| formula | space group | system | method | result |
|---|---|---|---|---|
| Hf<sub>3</sub>Cu<sub>4</sub>Si<sub>2</sub> | P-62m | (10-10) facet, top layer Cu, then Si and, on the other side, top layer HfCu<sub>2</sub>, then Cu | r²SCAN | mean surface energy 2.28 J/m²; mean tensile surface stress averaged over directions 1.7 N/m |
| Ca2NF | Fd-3m | (210) surface, ending in Ca over Ca2N2F2, from the bulk band edges | r²SCAN | ionization energy 2.91 eV |